{"compound": "tetragonal Ba₅Sr₄", "space_group": "#139", "method": "r2SCAN meta-GGA", "magnetisation μ0M [T]": 0.006, "spin polarization at the Fermi level [%]": 29}
{"compound": "TaIrTe4", "space_group": "Cm", "system": "193Ir Mössbauer spectrum", "method": "r²SCAN+rVV10", "Ir IS vs. Ir metal [mm/s]": -0.71}
{"compound": "monoclinic FeSbSe", "space_group": "#14", "method": "r²SCAN shifted to the HSE06 gap", "refractive index in the long-wavelength limit": 4.33, "high-frequency dielectric constant": 18.8, "refractive index n (λ = 589 nm)": 5.35, "long-wavelength refractive-index anisotropy": 0.076, "birefringence at 589 nm": 0.721, "direct absorption onset at α = 1 μm⁻¹ [eV]": 1.48}
{"compound": "monoclinic Ag₂Sc₃Sn₄", "space_group": "#12", "method": "r2SCAN meta-GGA", "V/N [Å³ per atom]": 23}
{"compound": "LuPd2Si", "space_group": "Pnma", "method": "r2SCAN meta-GGA", "plasma frequency ωp [eV]": 2.66, "√⟨v_F²⟩ [×10⁵ m/s]": 3.92, "ρ0λ product [×10⁻¹⁶ Ω m²]": 29.3, "minimum plasma frequency [eV]": 2.20, "largest intraband plasma frequency [eV]": 3.31, "ρ × λ (best axis) [×10⁻¹⁶ Ω m²]": 19.3}
{"compound": "NaSrBiBr6", "space_group": "P-31c", "method": "r²SCAN+rVV10", "heat of formation [eV per atom]": -1.5}
{"compound": "triclinic In₂Rb₄S₅", "space_group": "#2", "method": "r²SCAN + spin-orbit coupling", "magnitude of the valence-band spin splitting [meV]": 0.00, "valence-band spin-splitting constant [eV Å]": 0.00, "magnitude of the conduction-band spin splitting [meV]": 0.00, "conduction-band spin-splitting coefficient α [eV Å]": 0.00}
{"compound": "monoclinic C₇H₁₃BCl₃NTi", "space_group": "#4", "method": "HSE06 hybrid DFT", "calculated direct band gap [eV]": 3.01, "calculated Eg (with SOC) [eV]": 2.99}
{"compound": "LaWBO6", "space_group": "P21", "method": "r2SCAN meta-GGA", "hydrostatic pressure coefficient of the energy gap [meV/GPa]": -24.5, "calculated slope of Eg versus the natural logarithm of volume [eV]": 2.75, "calculated direct band gap deformation potential ∂Eg,dir/∂ln V [eV]": 2.45, "incompressibility K [GPa]": 112}
{"compound": "Li4HI5", "space_group": "Cm", "method": "r²SCAN+rVV10", "conduction-band effective mass [m_0]": 1.60}
{"compound": "hexagonal Br₉Cs₃In₂", "space_group": "#194", "method": "r²SCAN+rVV10", "elastic constant C11 [GPa]": 29.7, "elastic constant C12 [GPa]": 10.9, "elastic constant C13 [GPa]": 6.9, "elastic constant C33 [GPa]": 29.9, "elastic constant C44 [GPa]": 5.6}
{"compound": "tetragonal TaTi₈", "space_group": "#139", "method": "r2SCAN meta-GGA", "plasma frequency ωp [eV]": 4.94, "√⟨v_F²⟩ [×10⁵ m/s]": 3.34, "ρ0λ product [×10⁻¹⁶ Ω m²]": 7.13, "minimum plasma frequency [eV]": 4.85, "largest intraband plasma frequency [eV]": 5.10, "ρ × λ (best axis) [×10⁻¹⁶ Ω m²]": 6.67}
{"compound": "orthorhombic Ba₃InIr₃", "space_group": "#63", "method": "r2SCAN meta-GGA", "barium 5p occupation number per atom": 6.0, "Ba 5p-band center vs. EF (occupied states) [eV]": -13.74, "iridium 5d occupation number per atom": 8.3, "Ir 5d-band center vs. EF (occupied states) [eV]": -2.32, "indium 5s occupation number per atom": 1.5, "In 5s-band center vs. EF (occupied states) [eV]": -5.93}
{"compound": "rhombohedral Ba₈PtRh₃", "space_group": "#166", "method": "r²SCAN+rVV10", "barium 5p occupation number per atom": 6.0, "Ba 5p-band center vs. EF (occupied states) [eV]": -13.72, "rhodium 4d occupation number per atom": 9.1, "Rh 4d-band center vs. EF (occupied states) [eV]": -1.49, "platinum 5d occupation number per atom": 9.5, "Pt 5d-band center vs. EF (occupied states) [eV]": -2.82}
{"compound": "ErOsB2", "space_group": "Pnma", "method": "r2SCAN meta-GGA", "CIELAB lightness L*": 74, "a*": 0.00, "CIE b*": 2, "C* value in CIELAB color space": 2}
{"compound": "monoclinic MnCl₂·4H₂O", "space_group": "#14", "method": "r²SCAN+U+rVV10", "manganese 3d occupation number per atom": 5.2, "normalized first moment of the occupied Mn 3d projected density of states about the VBM [eV]": -1.95, "oxygen 2p occupation number per atom": 5.0, "normalized first moment of the occupied O 2p projected density of states about the VBM [eV]": -5.16, "hydrogen 1s occupation number per atom": 0.4, "normalized first moment of the occupied H 1s projected density of states about the VBM [eV]": -7.88}
{"compound": "rhombohedral IrPdPtRh", "space_group": "#160", "method": "r2SCAN meta-GGA", "mean Bader charge on rhodium atoms [e]": 0.16, "mean Bader charge on iridium atoms [e]": -0.04, "mean Bader charge on palladium atoms [e]": 0.04, "mean Bader charge on platinum atoms [e]": -0.16}
{"compound": "tetragonal Fe₂Ir₃Zn", "space_group": "#123", "method": "r2SCAN meta-GGA", "net magnetization [μB per atom]": 1.5}
{"compound": "rhombohedral AuBr₂Li", "space_group": "#166", "method": "r²SCAN+rVV10", "V/N [Å³ per atom]": 25}
{"compound": "trigonal BaCu₂LiP₂", "space_group": "#164", "method": "r2SCAN meta-GGA", "reflectivity at 450 nm [%]": 28, "reflectivity at 550 nm [%]": 25, "reflectivity at 633 nm [%]": 28, "reflectivity at 650 nm [%]": 29}
{"compound": "triclinic C₃H₇O₈Yb", "space_group": "#2", "method": "HSE06 hybrid DFT", "calculated energy band gap [eV]": 4.8}
{"compound": "2H-Se₂W", "space_group": "#194", "method": "r²SCAN+rVV10", "in-plane (ab) electron effective mass [m_0]": 0.54, "effective electron mass in the c direction [m_0]": 0.48}
{"compound": "monoclinic EuO₁₆P₄Y₃", "space_group": "#8", "method": "r2SCAN meta-GGA", "europium 5d occupation number per atom": 1.2, "normalized first moment of the occupied Eu 5d projected density of states about the VBM [eV]": -3.43, "europium 4f occupation number per atom": 6.1, "normalized first moment of the occupied Eu 4f projected density of states about the VBM [eV]": -0.74, "yttrium 4d occupation number per atom": 1.1, "normalized first moment of the occupied Y 4d projected density of states about the VBM [eV]": -3.36}
{"compound": "SrLaFeO4", "space_group": "I4mm", "method": "r²SCAN+U", "main component Vzz of the EFG tensor at Sr [×10²¹ V/m²]": -5.77, "(Vxx − Vyy)/Vzz at the Sr site": 0.00, "Sr NQCC (absolute value) [MHz]": 42.6, "frequency of the uppermost Sr NQR line [MHz]": 7.10, "main component Vzz of the EFG tensor at La [×10²¹ V/m²]": -12.9, "(Vxx − Vyy)/Vzz at the La site": 0.00}